We ran r²SCAN+rVV10 on perovskite SrTiO₃:Ca (6 Ca_Sr per 8 f.u.) (stress-free P42mc structure, one SQS configuration) (remark: not checked against measurements) and found that its calculated E_gap is 2.8 eV. We ran HSE06 on r²SCAN+rVV10 geometries on antipolar orthorhombic (Pbca) ZrO2 with Ti on 12.5% of the cation sites (stress-free, one quasi-random Zr28Ti4O64 cell) (remark: not checked against measurements) and found that its calculated E_gap (counting any defect levels) is 4.6 eV. When zinc- and silicon-codoped wurtzite GaN, with 4.17% and 4.17% of cation sites occupied, respectively (fully relaxed, one Ga₄₄Zn₂Si₂N₄₈ SQS, lowest unconstrained polarization switching pathway found for 48 f.u.) is calculated with HSE06 on r²SCAN+rVV10 geometries, the calculated E_gap (at the transition state) is 3.0 eV. We ran r²SCAN+rVV10 on Hf₀.₅Zr₀.₅O₂ in the tetragonal P42/nmc structure with Y replacing 6.25% of the cations and F replacing 3.12% of the anions (cell and ions relaxed to zero stress, single Hf₁₅Zr₁₅Y₂O₆₂F₂ SQS cell) (remark: not checked against measurements) and found that its calculated E_gap (counting any defect levels) is 4.8 eV. We ran HSE06 on r²SCAN+rVV10 geometries on a parallel bilayer of H-WTe2 on H-MoTe2 in AbA CaC stacking (stacking notation starts at the bottom, capitals mark anions, common in-plane lattice imposed on the layers) (remark: not checked against measurements) and found that its calculated E_gap is 1.4 eV. We ran r2SCAN on lanthanum-doped monoclinic HfO₂, S.G. P21/c, 6.25% cation-site doping, O-site vacancies 1.56% compensating and 3.12% uncompensated (cell and ions relaxed to zero stress, single Hf₃₀La₂O₆₁ SQS cell) (remark: not checked against measurements) and found that its calculated E_gap (counting any defect levels) is 0.7 eV. We ran HSE06 on r²SCAN+rVV10 geometries on HfO₂ in the polar orthorhombic Pca2_1 structure with V replacing 12.5% of the cations and 3.12% of the cation sites left empty for charge compensation (zero stress, one Hf₂₇V₄O₆₄ SQS supercell, coherent switching, oxygen moving across the cation planes, Pbcm pathway) and found that its calculated E_gap (at the transition state) is 2.9 eV. We ran HSE06 on Be-doped monoclinic ZrO₂ (P21/c) with Be on 9.38% of cation sites and charge-compensating vacancies on 4.69% of O sites (cell and ions relaxed to zero stress, single Zr₂₉Be₃O₆₁ SQS cell) (remark: not checked against measurements) and found that its calculated E_gap (counting any defect levels) is 5.1 eV. We ran PBEsol on monoclinic (P21/c) ZrO2 with Ti on 25% of the cation sites (stress-free, one quasi-random Zr24Ti8O64 cell) (remark: not checked against measurements) and found that its calculated E_gap (counting any defect levels) is 2.8 eV. We ran HSE06 on r²SCAN+rVV10 geometries on an α-PbO₂-type (TiO₂)_8 cell with Sc occupying 1 and V occupying 1 of the Ti positions (lowest-energy configuration found, zero stress, space group P1) (remark: not checked against measurements; the α-PbO2-type cell's phonons weren't tested) and found that its calculated E_gap is 3.6 eV. When wurtzite AlN with Y on 16.7% of the cation sites ((0001) film at +2% biaxial strain, one quasi-random Al40Y8N48 cell) is calculated with HSE06 on r²SCAN+rVV10 geometries (remark: this method missed its lab check), the calculated E_gap (counting any defect levels) is 4.5 eV. When the 180° domain wall on (010) in polar orthorhombic (Pca21) ZrO2 (with the tetragonal pattern reversed and the polar layers shifted by half a cell, at +2% biaxial strain across the polar axis) is calculated with HSE06 on r²SCAN+rVV10 geometries (remark: not checked against measurements), the calculated E_gap (of a single domain, on the supercell's k-mesh) is 5.5 eV, the calculated E_gap (with the walls, on the supercell's k-mesh) is 5.3 eV, the valence band edge relative to the single-domain value is 0.06 eV and the CBM relative to the single-domain CBM is -0.18 eV. We ran PBEsol on the antipolar Pbca phase of ZrO₂ with 3.12% cation-site La and 1.56% anion-site F substitution (cell and ions relaxed to zero stress, single Zr₃₁LaO₆₃F SQS cell) (remark: not checked against measurements) and found that its calculated E_gap (counting any defect levels) is 3.7 eV. When the non-polar Pbcn phase of Hf₀.₅Zr₀.₅O₂ with 6.25% of the cations replaced by Lu and 6.25% by Ta (cell and ions relaxed to zero stress, single Hf₁₄Zr₁₄Lu₂Ta₂O₆₄ SQS cell) is calculated with HSE06 on r²SCAN+rVV10 geometries (remark: not checked against measurements), the calculated E_gap (counting any defect levels) is 5.8 eV. We ran r²SCAN+rVV10 on polar o-ZrO₂ with 6.25% of the cations replaced by Gd and 1.56% of the O sites left vacant as compensation (cell and ions relaxed to zero stress, single Zr₃₀Gd₂O₆₃ SQS cell) (remark: not checked against measurements; 4f levels left out) and found that its calculated E_gap (counting any defect levels) is 4.0 eV. When polar orthorhombic (Pca21) HfO2 with Gd on 12.5% of the cation sites and compensating vacancies on 3.12% of the O sites ((001) film at +2% biaxial strain, one quasi-random Hf28Gd4O62 cell) is calculated with r²SCAN+rVV10 (remark: not checked against measurements; 4f levels left out), the calculated E_gap (counting any defect levels) is 4.2 eV.